DFT results

When PtSn2Se6 [P-3m1] is calculated with rVV10, the G_H is 18.70 GPa, the Hill-averaged Young's modulus is 48.82 GPa, the stiffness matrix element C11 is 109.6 GPa, the stiffness matrix element C12 is 38.07 GPa, the stiffness matrix element C13 is 26.79 GPa and the stiffness matrix element C33 is 36.55 GPa.
We ran GGA-PBEsol on Al3PdSr3Ge2 [P-62m] (remark: without LO-TO splitting) and found that its ω_max(Γ) is 290 cm^-1.